Simulation summary

Within r²SCAN, intrinsic part, bands filled at 300 K, intermetallic PdAu2Ga3 in P-3m1 is found to have a spin Hall conductivity (r2SCAN) of 570 ħ/e S/cm and a r2SCAN spin Hall conductivity with spin polarization parallel to the spin current of 26 ħ/e S/cm.

Within r²SCANh, calcium monoaluminate in P2_1 is found to have an ε_∞ of 2.70, a lowest zone-centre optical mode frequency of 91 cm-1 and a highest Γ-point phonon frequency including LO–TO splitting of 953 cm-1.

Within TASK, the barium strontium magnesium arsenide BaSrMgAs2 in Cmc2_1 is found to have a computed difference between the minimum direct gap and the fundamental gap with the TASK functional of 0.16 eV.

Within an independent-particle absorption spectrum (r²SCAN, shifted to HSE06's gap), CuAlTe2 in I-42d (gap: HSE06, wavelength: 1550, thickness: 500) is found to have a computed energy of the absorption threshold above the fundamental gap of 0.16 eV, a real refractive index (1550 nm) of 2.85 and a Δn(1550 nm) of 0.014. As measured, it has a refractive index of 3.3 (chalcopyrite).

Mn3Fe in Pmmm was studied in r²SCAN+DMFT at 600 K with a fixed double counting, paramagnetic, with an assumed rate for phonons, where its DMFT resistivity at 600 K equals 99 micro-ohm cm and its thermoelectric power calculated within DMFT at 600 K equals -0.1 μV/K.

kawazulite (Bi2Te2Se) was studied in Boltzmann equation in r²SCAN+D4, where its Wigner coherence term as a fraction of the total lattice thermal conductivity at room temperature (r2SCAN, Boltzmann transport) equals 6.00 %, its κ_l,avg (300 K, phonon BTE, r2SCAN) equals 1.81 W/(m K), its average phonon linewidth-to-frequency ratio at room temperature from the Boltzmann transport equation with r2SCAN equals 3.50 %, its minimum principal component of κ_ph(300 K) from the BTE at the r²SCAN level equals 0.65 W/(m K) and its κ_L,max/κ_L,min at room temperature (r2SCAN, BTE) equals 3.65. As measured, it has a thermal conductivity of 0.013 W/(cm K) (300 K, lattice part, n-type).

the palladium tin arsenide Pd2SnAs in P2_1/c was studied in r²SCAN, with independent particles, where its k (film, λ = 365 nm) equals 2.53 and its refractive index n of the film at 365 nm equals 2.06.

the (001) intermetallic Ni6Zn5Al surface in P2/m (nonmagnetic calculation) was studied in r2SCAN meta-GGA, where its electron work function equals 4.85 eV.

Within r²SCAN+rVV10, the (10-11) surface of Zr6CN3 in R3 is found to have a surface energy per unit area of 2.52 J m⁻².

The (012) surface of Bi4Se3S3 in Pmc21 was studied in r²SCAN+rVV10, where its surface energy per unit area equals 0.40 J m⁻².

Ba2Cd6Ge3 in P-62m was studied in r2SCAN meta-GGA, where its ΔH_f equals -0.37 eV atom⁻¹.

Within r2SCAN meta-GGA, MnFeGa in P3m1 is found to have a mean atomic volume of 13.2 Å3/atom.

Within HSE06 hybrid DFT, B3 beryllium telluride is found to have a computed band-gap energy of 2.70 eV. Measurements on it find a band gap of 2.8 eV (zinc blende, 300 K, indirect, optical reflection).

intermetallic HfBe2 in P6/mmm (start: r²SCAN) was studied in G₀W₀@r²SCAN, where its quasiparticle renormalization factor Z at E_F from G₀W₀ on top of r²SCAN equals 0.71, its G0W0 band narrowing at the Fermi level (r2SCAN starting point) equals 1 % and its G0W0 occupied bandwidth (r2SCAN starting point) equals 8.34 eV.

Within r2SCAN meta-GGA, the silver ruthenium fluoride Ag2RuF6 in C2/m is found to have a ΔH_f of -1.67 eV atom⁻¹.

MgTe2O5 in Pbcn was studied in Boltzmann equation in r²SCAN, where its Wigner coherence term as a fraction of the total lattice thermal conductivity at room temperature (r2SCAN, Boltzmann transport) equals 16.28 %, its κ_L,max/κ_L,min at room temperature (r2SCAN, BTE) equals 1.24, its minimum principal component of κ_ph(300 K) from the BTE at the r²SCAN level equals 2.38 W/(m K), its average phonon linewidth-to-frequency ratio at room temperature from the Boltzmann transport equation with r2SCAN equals 2.75 % and its r2SCAN direction-averaged lattice thermal conductivity κ_L at room temperature equals 2.62 W/(m K).

the lanthanum nickel silicide LaNi2Si2 in P4/nmm was studied in r2SCAN meta-GGA, where its shear modulus μ equals 63 GPa and its Young modulus equals 163 GPa.

Within r2SCAN meta-GGA, the radium titanium oxide RaTi2O5 in C2 is found to have a mean atomic volume of 13.1 Å3/atom.

The (100) surface of chalcopyrite CdGeAs2 in I-42d was studied in r²SCAN+rVV10, where its surface energy per unit area equals 0.80 J m⁻².

Within r2SCAN meta-GGA, the (105) intermetallic TaMo7 surface in Immm is found to have a surface energy per unit area of 3.28 J m⁻².

Within r²SCAN+U, GeV2O6 in P4_2/mnm is found to have a total magnetic moment per atom of 0.00 μB/atom.

KDyC2O6 in C2/c was studied in BSE on r²SCAN, where its linear dichroism in O K-edge XAS equals 3.45 Mb and its Bethe-Salpeter exciton binding energy E_b of the first O 1s absorption peak equals 3.1 eV.

Ca5CuPb3 in P63/mcm (wavelength: 555, thickness: 200) was studied in PBEsol, from the optical spectrum, where its plasma frequency of the Drude term equals 2.33 eV.

La2TeS2 in P-3m1 was studied in r²SCAN+rVV10, where its maximum directional lattice thermal conductivity at room temperature from the Boltzmann transport equation with r2SCAN equals 5.42 W/(m K).